Calculated properties

N2 adsorbed on Pt(111) | detailed balance with unit sticking on optB88-vdW//rev-vdW-DF2 (remark: the same calculation in rev-vdW-DF2 missed its lab check on binding energies) | log10 k_des (s⁻¹) at 200 °C: 12.8 | log10 k_des (s⁻¹) at 300 °C: 13.1 | log10 k_des (s⁻¹) at 400 °C: 13.4
BH2Cl/Mo(111) adsorption system | detailed balance with unit sticking on RPBE//rev-vdW-DF2 (remark: the same calculation in rev-vdW-DF2 missed its lab check on binding energies; some starts fell apart, so it may be short-lived) | log10 k_des (s⁻¹) at 200 °C: -2.7 | log10 k_des (s⁻¹) at 300 °C: 0.7 | log10 k_des (s⁻¹) at 400 °C: 3.0
CH3CH2CH3/Ir(111) adsorption system | detailed balance with unit sticking on rev-vdW-DF2 (remark: this method missed its lab check on binding energies) | log10 k_des (s⁻¹) at 200 °C: 11.1 | log10 k_des (s⁻¹) at 300 °C: 11.7 | log10 k_des (s⁻¹) at 400 °C: 12.2
SiF2 on the Si-terminated C49-TiSi2(021) surface (a < c < b) | detailed balance with unit sticking on optB88-vdW//rev-vdW-DF2 (remark: the same calculation in rev-vdW-DF2 missed its lab check on binding energies) | log10 k_des (s⁻¹) at 200 °C: -2.0 | log10 k_des (s⁻¹) at 300 °C: 1.3 | log10 k_des (s⁻¹) at 400 °C: 3.5
SiFI3* on the Ni-terminated δ-Ni2Si(100) surface (axes b < a < c) | detailed balance with unit sticking on r2SCAN+rVV10//rev-vdW-DF2 (remark: the same calculation in rev-vdW-DF2 missed its lab check on binding energies) | log10 k_des (s⁻¹) at 200 °C: -2.7 | log10 k_des (s⁻¹) at 300 °C: 0.7 | log10 k_des (s⁻¹) at 400 °C: 3.1
Ni/Si-terminated NiSi(111) with adsorbed CH3N(CH3)CH2C(CH3)O | detailed balance with unit sticking on optB88-vdW//rev-vdW-DF2 (remark: the same calculation in rev-vdW-DF2 missed its lab check on binding energies) | log10 k_des (s⁻¹) at 200 °C: -7.8 | log10 k_des (s⁻¹) at 300 °C: -2.8 | log10 k_des (s⁻¹) at 400 °C: 0.7
SiH2Br2 adsorbed on Si-terminated TaSi2(10-12) | detailed balance with unit sticking on optB88-vdW//rev-vdW-DF2 (remark: the same calculation in rev-vdW-DF2 missed its lab check on binding energies; some starts fell apart, so it may be short-lived) | log10 k_des (s⁻¹) at 200 °C: 8.3 | log10 k_des (s⁻¹) at 300 °C: 9.8 | log10 k_des (s⁻¹) at 400 °C: 10.8
CH3NH2 adspecies on the Al termination of CuAl2(001) (theta phase) | detailed balance with unit sticking on rev-vdW-DF2 (remark: this method missed its lab check on binding energies) | log10 k_des (s⁻¹) at 200 °C: 5.5 | log10 k_des (s⁻¹) at 300 °C: 7.4 | log10 k_des (s⁻¹) at 400 °C: 8.7
CH2NH/Ru(10-15) adsorption system | detailed balance with unit sticking on rev-vdW-DF2 (remark: this method missed its lab check on binding energies) | log10 k_des (s⁻¹) at 200 °C: -7.0 | log10 k_des (s⁻¹) at 300 °C: -2.8 | log10 k_des (s⁻¹) at 400 °C: 0.1
Hacac adsorbed on Ru/Si-terminated CsCl-type RuSi(110), Hacac: acetylacetone (enol) | detailed balance with unit sticking on optB88-vdW//rev-vdW-DF2 (remark: the same calculation in rev-vdW-DF2 missed its lab check on binding energies) | log10 k_des (s⁻¹) at 200 °C: 10.0 | log10 k_des (s⁻¹) at 300 °C: 11.6 | log10 k_des (s⁻¹) at 400 °C: 12.7
Rh(acac)(cod) adsorbed on Rh(111), acac: acetylacetonate, cod: 1,5-cyclooctadiene | detailed balance with unit sticking on rev-vdW-DF2 (remark: this method missed its lab check on binding energies) | log10 k_des (s⁻¹) at 200 °C: -8.6 | log10 k_des (s⁻¹) at 300 °C: -3.6 | log10 k_des (s⁻¹) at 400 °C: -0.1
Si-terminated MoSi2(10-11) slab (hexagonal bulk structure) with CH3CCH adsorbed | detailed balance with unit sticking on rev-vdW-DF2 (remark: this method missed its lab check on binding energies) | log10 k_des (s⁻¹) at 200 °C: -9.0 | log10 k_des (s⁻¹) at 300 °C: -4.3 | log10 k_des (s⁻¹) at 400 °C: -1.0
Al(CH3CH(CH2)CH3)Br2/Al3Ta(110) (Al-terminated) | detailed balance with unit sticking on r2SCAN+rVV10//rev-vdW-DF2 (remark: the same calculation in rev-vdW-DF2 missed its lab check on binding energies) | log10 k_des (s⁻¹) at 200 °C: -5.9 | log10 k_des (s⁻¹) at 300 °C: -1.7 | log10 k_des (s⁻¹) at 400 °C: 1.2
CH3Cl on Al-terminated γ-TiAl(110) | detailed balance with unit sticking on optB88-vdW//rev-vdW-DF2 (remark: the same calculation in rev-vdW-DF2 missed its lab check on binding energies) | log10 k_des (s⁻¹) at 200 °C: 11.1 | log10 k_des (s⁻¹) at 300 °C: 11.6 | log10 k_des (s⁻¹) at 400 °C: 11.9
WOCl/W(110) adsorption system | detailed balance with unit sticking on rev-vdW-DF2 (remark: this method missed its lab check on binding energies) | log10 k_des (s⁻¹) at 200 °C: -51.2 | log10 k_des (s⁻¹) at 300 °C: -39.0 | log10 k_des (s⁻¹) at 400 °C: -30.4
Co/Si-terminated CoSi2(110) with adsorbed CH3 | detailed balance with unit sticking on r2SCAN+rVV10//rev-vdW-DF2 (remark: the same calculation in rev-vdW-DF2 missed its lab check on binding energies) | log10 k_des (s⁻¹) at 200 °C: -6.0 | log10 k_des (s⁻¹) at 300 °C: -2.1 | log10 k_des (s⁻¹) at 400 °C: 0.6
SiBrCl3 adsorbed on the Si-terminated Mo5Si3(110) surface | detailed balance with unit sticking on optB88-vdW//rev-vdW-DF2 (remark: the same calculation in rev-vdW-DF2 missed its lab check on binding energies) | log10 k_des (s⁻¹) at 200 °C: 11.3 | log10 k_des (s⁻¹) at 300 °C: 12.1 | log10 k_des (s⁻¹) at 400 °C: 12.6
Al/Co-terminated CoAl(110) with adsorbed AlClF2 | detailed balance with unit sticking on optB88-vdW//rev-vdW-DF2 (remark: the same calculation in rev-vdW-DF2 missed its lab check on binding energies) | log10 k_des (s⁻¹) at 200 °C: -3.7 | log10 k_des (s⁻¹) at 300 °C: -0.1 | log10 k_des (s⁻¹) at 400 °C: 2.4
N/Ti-terminated TiN(100) with adsorbed N2 | detailed balance with unit sticking on optB88-vdW//rev-vdW-DF2 (remark: the same calculation in rev-vdW-DF2 missed its lab check on binding energies) | log10 k_des (s⁻¹) at 200 °C: 9.9 | log10 k_des (s⁻¹) at 300 °C: 10.7 | log10 k_des (s⁻¹) at 400 °C: 11.3
MoOCl2 adsorbed on the Si-terminated Mo3Si(110) surface | detailed balance with unit sticking on RPBE//rev-vdW-DF2 (remark: the same calculation in rev-vdW-DF2 missed its lab check on binding energies; some starts fell apart, so it may be short-lived) | log10 k_des (s⁻¹) at 200 °C: -4.0 | log10 k_des (s⁻¹) at 300 °C: -0.1 | log10 k_des (s⁻¹) at 400 °C: 2.7
H2O adsorbed on Ni(111) | detailed balance with unit sticking on optB88-vdW//rev-vdW-DF2 (remark: the same calculation in rev-vdW-DF2 missed its lab check on binding energies) | log10 k_des (s⁻¹) at 200 °C: 10.4 | log10 k_des (s⁻¹) at 300 °C: 11.0 | log10 k_des (s⁻¹) at 400 °C: 11.5
SiCl3OC(CH3)(CHC(CH3)(O)) adsorbate on the Si-terminated PtSi(011) slab (bulk lattice constants b < a < c) | detailed balance with unit sticking on r2SCAN+rVV10//rev-vdW-DF2 (remark: the same calculation in rev-vdW-DF2 missed its lab check on binding energies; a lower, chelated state may have been missed) | log10 k_des (s⁻¹) at 200 °C: -11.8 | log10 k_des (s⁻¹) at 300 °C: -6.4 | log10 k_des (s⁻¹) at 400 °C: -2.7
TaCl5 on N-terminated ε-TaN(10-11) | detailed balance with unit sticking on rev-vdW-DF2 (remark: this method missed its lab check on binding energies) | log10 k_des (s⁻¹) at 200 °C: -25.9 | log10 k_des (s⁻¹) at 300 °C: -18.3 | log10 k_des (s⁻¹) at 400 °C: -13.1
AlClI2 adsorbed on the Al-terminated Al3Ti(110) surface | detailed balance with unit sticking on optB88-vdW//rev-vdW-DF2 (remark: the same calculation in rev-vdW-DF2 missed its lab check on binding energies; some starts fell apart, so it may be short-lived) | log10 k_des (s⁻¹) at 200 °C: -6.1 | log10 k_des (s⁻¹) at 300 °C: -2.1 | log10 k_des (s⁻¹) at 400 °C: 0.8
CH3 adsorbate on the Si termination of HfSi(210) (axis convention b < c < a) | detailed balance with unit sticking on r2SCAN+rVV10//rev-vdW-DF2 (remark: the same calculation in rev-vdW-DF2 missed its lab check on binding energies) | log10 k_des (s⁻¹) at 200 °C: -1.8 | log10 k_des (s⁻¹) at 300 °C: 1.4 | log10 k_des (s⁻¹) at 400 °C: 3.6
RhCl(CO)2 on Si-terminated MnP-type RhSi(011), axes b < a < c | detailed balance with unit sticking on optB88-vdW//rev-vdW-DF2 (remark: the same calculation in rev-vdW-DF2 missed its lab check on binding energies) | log10 k_des (s⁻¹) at 200 °C: -17.8 | log10 k_des (s⁻¹) at 300 °C: -11.6 | log10 k_des (s⁻¹) at 400 °C: -7.2
Al(C2H5)F2 adsorbed on Al/Ir-terminated IrAl(110) | detailed balance with unit sticking on rev-vdW-DF2 (remark: this method missed its lab check on binding energies) | log10 k_des (s⁻¹) at 200 °C: -3.7 | log10 k_des (s⁻¹) at 300 °C: 0.1 | log10 k_des (s⁻¹) at 400 °C: 2.7
Al(CH3CH(CH2)CH3)2F adsorbed on Al/Ni-terminated NiAl(110) | detailed balance with unit sticking on rev-vdW-DF2 (remark: this method missed its lab check on binding energies) | log10 k_des (s⁻¹) at 200 °C: 0.6 | log10 k_des (s⁻¹) at 300 °C: 3.7 | log10 k_des (s⁻¹) at 400 °C: 5.9
Si/Ti-terminated Ti5Si3(0001) with adsorbed HCN | detailed balance with unit sticking on RPBE//rev-vdW-DF2 (remark: the same calculation in rev-vdW-DF2 missed its lab check on binding energies; its magnetic state may differ from rev-vdW-DF2's; the program warned about an electronic state) | log10 k_des (s⁻¹) at 200 °C: -16.5 | log10 k_des (s⁻¹) at 300 °C: -10.6 | log10 k_des (s⁻¹) at 400 °C: -6.5
Si2H6 adsorbed on Si-terminated IrSi(011) (axes b < a < c) | detailed balance with unit sticking on rev-vdW-DF2 (remark: this method missed its lab check on binding energies; some starts fell apart, so it may be short-lived) | log10 k_des (s⁻¹) at 200 °C: 11.0 | log10 k_des (s⁻¹) at 300 °C: 11.7 | log10 k_des (s⁻¹) at 400 °C: 12.2
Co/Si-terminated CoSi(100) with adsorbed SiHF3 | detailed balance with unit sticking on r2SCAN+rVV10//rev-vdW-DF2 (remark: the same calculation in rev-vdW-DF2 missed its lab check on binding energies; the slab's lower magnetic state isn't used) | log10 k_des (s⁻¹) at 200 °C: 1.4 | log10 k_des (s⁻¹) at 300 °C: 3.9 | log10 k_des (s⁻¹) at 400 °C: 5.7
CH3CH2CH3 adsorbed on Hf/N-terminated HfN(100) | detailed balance with unit sticking on optB88-vdW//rev-vdW-DF2 (remark: the same calculation in rev-vdW-DF2 missed its lab check on binding energies; the program warned about an electronic state) | log10 k_des (s⁻¹) at 200 °C: 10.9 | log10 k_des (s⁻¹) at 300 °C: 11.6 | log10 k_des (s⁻¹) at 400 °C: 12.1